Computed values

| formula | space group | functional | calculated min. direct gap [eV] |
|---|---|---|---|
| AlInPSb | Pmm2 | HSEsol | 0.873 |